First-principles data

1. 211 MAX phase V2AlC, Y_{V} center, 1 out of 16: DFT (r2SCAN) mean density of states in a window of roughly ±0.4 eV centred on E_F 0.529 states/eV per atom
2. ScRhIn5 (space group P4/mmm, #123): AM05 mean density of states in a window of roughly ±0.4 eV centred on E_F 0.360 states/eV per atom